Q: What does DFT-HSE06 give for SrMgPdGe₂ (I4̄m2, No. 119) (strained +1.5% in shear between [100] and [001])?
A: The mean density of states in a window of roughly ±0.2 eV centred on EF is 0.272 states/eV per atom, the strain energy per atom is 0.805 meV atom⁻¹ and the τ_shear is 0.806 GPa.

Q: What does DFT-HSE06 give for ZnNi₂In (P4/mmm, No. 123)?
A: The theoretical energy gap is 0.00 eV.